Calculated properties

We ran r²SCAN on r²SCAN+rVV10 geometries on a C atom (bonded to 3 H and N; one of 2 alike) of intact adsorbed 1,3-dimethylimidazol-2-ylidene on non-crystalline Al2O3 carrying 7.2 OH per nm² of surface (θ = 0.90 nm⁻²) (remark: one small patch, and a learned potential made the glass; the surface is metastable, as it has a lower form) and found that its Bader charge of C (ground state) is 0.31 e, its Bader charge of C (with the core hole, counting its charge) is -0.77 e, its adsorbate's gain of Bader electrons with the core hole (which overstates the charge transfer) is 0.09 and its range of the initial-state C 1s shifts over the like atoms (highest less lowest) is 0.19 eV.
We ran B2GP-PLYP-D3(BJ)//ωB97X-D3(BJ) on electron-impact ion-pair formation from gas-phase GeFCl2 giving GeFCl⁺ and Cl⁻ (remark: not checked against measurements) and found that its thermochemical threshold energy at 0 K is 8.95 eV.
We ran r²SCAN+rVV10 on rescaled rev-vdW-DF2 geometries on a single Ge-for-Al substitution 4.1 Å under the mixed Al–Co termination of CoAl(110) (remark: the same calculation in rev-vdW-DF2 missed its lab check on pure metals; the slab may have a lower magnetic state) and found that its substitution energy (Ge taken from solid Ge, Al returned to solid Al) is 0.93 eV.
When the reaction [C2H5O]* + MoCl5 → Cl* + [C2H5O]MoCl4 at a full inhibitor layer of ethanol (bound by EtOH + OH* → C2H5O* + H2O; 3.4 per nm²), less one molecule per cell, on amorphous MoO3 with 4.1 OH per nm² (a model of molybdenum's native oxide) (1.46 nm² cell) is calculated with optB88-vdW//r²SCAN+rVV10 (remark: not checked against measurements; one patch of a glass that a learned potential made), the transition-state energy (relative to the separated reactants) is -0.77 eV, the activation barrier (from the adsorbed state) is 0.80 eV and the reaction energy (from the separated reactants to the separated products) is -0.16 eV.
We ran PBE0-D3(BJ) on the gas-phase reaction Co(C5Me5)2 → Co(C5Me5) + C5Me5 (remark: not checked against measurements; a ground state's spin is unsure) and found that its bond dissociation enthalpy at 298 K is 367.7 kJ/mol and its reaction entropy at 298 K and 1 bar is 218 J/(mol K).
When [MoO4]²⁻(aq) + C6H6O2(aq) ⇌ [MoO3(C6H4O2)]²⁻(aq) + H2O (ligand, in any protonation state: catecholate) is calculated with r²SCAN-D4/SMD//B3LYP-D4 with no outer waters (remark: not checked against measurements, and ωB97M-V/SMD's mean absolute error on binding constants is 8.1 log units), the log10 of the equilibrium constant at 25 °C is 3.3.
We ran BEEF-vdW on rev-vdW-DF2 geometries on an ordered monolayer of the thiol C11H24S (R-SH → RS* + H*, R = undecyl, H* on a surface anion) on clean monoclinic HfO2(-111) (remark: this kind of calculation missed its lab check; at one density or more, protons moved, so the layer isn't quite the equation's product) and found that its packing density with the lowest energy per molecule (out of 2.29 and 4.58) is 2.29 molecules/nm².
When Ga_Si–H_i in Si (q = 0, point group Cs) is calculated with PBEsol at r²SCAN's lattice, the bond length H-Si (at the defect, 64-site cell, one k-point) is 1.550 Å.